compound; space group; case; functional; remark; result
aqueous SiF₃-Ge(SiH₃)₃ + OH⁻ reaction (Si–Ge cleavage, SiGe cluster model); -; associative pathway, 3 additional explicit waters, etchant concentration 1 mol/L; PBE0-D3(BJ)/SMD//B3LYP-D4; "this method missed its lab check; in ωB97M-V/SMD it lies below a neighboring minimum, so is no barrier from that side"; "ΔG_TS4 relative to the sum of the isolated reactants (H transfer, T = 25 °C) -59.0 kJ mol⁻¹; relative Gibbs energy of TS5 (H transfer, 25 °C, separated reactants = 0) -59.2 kJ mol⁻¹"
monoclinic HfO2; P21/c; Ba on Hf's site next to a vacancy of O, on the O site with 3 Hf neighbours at a mean 2.08 Å, net spin 0 μB at charge +2 and 1 μB at charge +1; HSE06; one charge is never the lowest (negative U); "generalized coordinate change ΔQ, charge states +2/+1 5.08 amu^½ Å; maximum displacement of any atom between the q = +2 and q = +1 geometries 0.77 Å"
α-cristobalite SiO2(101) with 4.9 single silanols per nm²; -; one impact of a neutral 25 eV Ar atom, incident along the normal, aimed at a point 0.1 Å from the highest Si atom, on a line that passes 0.87 Å from O at the top and 1.68 Å from H 0.1 Å above the top, slab at 0 K, depths below the host's highest atom, negative above it; r2SCAN molecular dynamics; "the total energy wasn't well conserved; one trajectory, not a mean"; lattice kinetic energy of the slab at time 297.5 fs 5.19 eV
alpha-Al₂O₃; -; defect pair of aluminum-site gallium and an oxygen monovacancy (Ga_Al–V_O), N↑ − N↓ equivalent to 1 μB at q = +1 and 0 μB at q = 0; r2SCAN; "one charge is never the lowest (negative U); such values missed their lab check"; "reorganisation energy λ for q = +1, starting at the q = 0 equilibrium geometry 1.70 eV; Huang–Rhys factor S for relaxation in charge state +1 from the geometry of charge state 0 49; effective vibrational quantum ħΩ at charge +1 along the generalized coordinate Q between charge states +1 and 0 29 meV; reorganisation energy λ for q = 0, starting at the q = +1 equilibrium geometry 1.80 eV; Huang–Rhys factor S for relaxation in charge state 0 from the geometry of charge state +1 53; effective vibrational quantum ħΩ at charge 0 along the generalized coordinate Q between charge states +1 and 0 29 meV"
β-N₄Si₃; -; defect pair of nitrogen-site carbon and a silicon antisite on the nitrogen site (C_N–Si_N), charge +1, spin 1/2, on the N site with 3 Si at a mean 1.73 Å and the N site with 3 Si at a mean 1.73 Å, about C1 symmetry, nucleus: Si with 3 N at 1.71 to 1.72 Å and 1 Si at 2.21 Å, 2.21 Å from the atom with the most spin; DD-PBE0 on HSE06 geometries; "this charge is never the stable one; the isotropic part lacks core polarization"; "²⁹Si Fermi contact term -20.9 MHz; axial component b of the ²⁹Si hyperfine tensor (A∥ = a + 2b) -5.00 MHz"
SiMe3(NMe2) adsorbed on bare Si(111), with adatoms and rest atoms (2×2); -; molecular adsorbate, areal density 0.65 nm⁻²; RPBE-D3//r2SCAN+rVV10; the same calculation in r2SCAN+rVV10 missed its lab check; energy of adsorption, negative when adsorption is favorable -1.23 eV
reaction Ni(CH2CHCH2)(Cp)* → Ni(CH2CHCH)(Cp)* + H* on Ni-terminated δ-Ni2Si(100) (axes b < a < c) precovered with 3.8 Cl per nm²; -; simulation cell of 1.05 nm² in the surface plane; optB88-vdW//rev-vdW-DF2; "the same calculation in rev-vdW-DF2 missed its lab check on clean surfaces' barriers; the barrier may be too high, as the path starts above the reactants' lowest state; the layer rearranges into a higher form than its reference, and a lower one may exist"; energy of the activated complex relative to the reactant in the gas phase -1.80 eV
SiH3Cl adsorbed on Ru/Si-terminated CsCl-type RuSi(110) precovered with 2.1 tmm per nm²; -; 0.97 nm² cell, tmm: trimethylenemethane; rev-vdW-DF2; "this method missed its lab check on clean surfaces; it may split as it lands"; Ead (negative = bound) -1.75 eV
MgO; Fm3̄m; defect pair of magnesium-site aluminum and magnesium-site gallium (Al_Mg–Ga_Mg), most stable configuration of each charge state; DD-r2SCAN; "the pair may not be bound; not checked against measurements"; "trap level Et − Ev (2+/0) 6.86 eV; pressure derivative of the (+2/0) level position above the valence-band maximum 39 meV/GPa; pressure coefficient of the depth of the (+2/0) charge transition level below the conduction band edge 25 meV/GPa"
reaction Ni(tmeda)Cl2* → Ni(CH3N(CH3)CH2CHN(CH3)CH3)Cl2* + H* on Al/Ni-terminated NiAl(110) precovered with 11.0 H per nm²; -; 1.64 nm² cell, tmeda: tetramethylethylenediamine; RPBE//rev-vdW-DF2; "the surface itself rearranges; may be bound too weakly, as this method favours another spin"; "ETS − EIS, with the adsorbed reactant as initial state 3.04 eV; energy of the activated complex relative to the reactant in the gas phase 2.91 eV; change in transition-state energy from the clean surface, with both energies relative to the gas 0.36 eV"
amorphous indium zinc oxide with an atomic In:Zn ratio of 5:1; -; "In atom (bonded to 5 O; 3.07 Å from the defect) at an O vacancy holding two H (charge +2; as one H on metal and a hydroxyl; the missing O was bonded to 3 In; nearest metals In at 1.9 Å, In at 2.2 Å, In at 2.7 Å, In at 3.1 Å and In at 3.3 Å)"; HSE06 on r2SCAN geometries; "such values missed their lab check, which had only other elements; a learned potential made the glass; the sign means little, as η is near 1"; indium-115 quadrupolar coupling C_Q -227 MHz
reaction Ir(EtCp)(cod)* + O* → Ir(cyclo[CCH2CH2CHCHCH2CH2CH])(EtCp)* + OH* on Ir(100); -; cod: 1,5-cyclooctadiene; harmonic transition-state theory on optB88-vdW//rev-vdW-DF2; "the same calculation in rev-vdW-DF2 missed its lab check on barriers; a lower minimum lies just before the saddle"; "log10(kf/s⁻¹) at 200 °C, per site at unit coverages -5.7; log10(kf/s⁻¹) at 300 °C, per site at unit coverages -2.4; log10(kf/s⁻¹) at 400 °C, per site at unit coverages -0.1"
gaseous Mo(MeCp)2; -; name: bis(methylcyclopentadienyl)molybdenum; binary-encounter-Bethe (BEB) theory on G0W0 levels//ωB97X-D3(BJ); not checked against measurements; "maximum total electron ionization cross section σ_max 38.6 Å²; incident electron energy at maximum ionization cross section 68 eV"
monoclinic O₂Zr; -; defect pair of oxygen-site chlorine and zirconium-site germanium (Cl_O–Ge_Zr), charge 0, spin 1/2, on the O site with 3 Zr at a mean 2.09 Å, about C1 symmetry, nucleus: Cl with 1 Ge at 2.43 Å, 2 Zr at 2.44 to 2.53 Å and 2 O at 2.71 to 2.72 Å, part of the defect, 2.43 Å from the atom with the most spin; DD-PBE0 on HSE06 geometries; "this charge is never the stable one; the isotropic part lacks core polarization"; "isotropic hyperfine parameter A_iso of chlorine-35 93.5 MHz; b(³⁵Cl) (with A∥ = a + 2b) 13.2 MHz"
Si₄₂C₁₀O₆₄ model of amorphous silicon oxycarbide containing 9 at.% carbon and no hydrogen; -; reaction Si-O + CH3OH → Si-OCH3 + H-O of one molecule with one Si-O bond, attack on the Si of an SiO4 unit at one 1.67 Å bond chosen for a low saddle point, leaving O shared by 2 Si with a bridging angle of 133°; r2SCAN on r2SCAN+rVV10 geometries; "not checked against measurements; the glass is a bond-switching model; other bonds change too"; ΔE(free molecule + empty glass → pre-reaction complex) -0.66 eV
single Ta atom on free-standing monolayer 1H-MoTe₂ with one Te of the top layer substituted by O; -; adatom site after deposition from below; r2SCAN+rVV10; this method missed its lab check; out-of-plane position relative to the sheet center plane -3.34 Å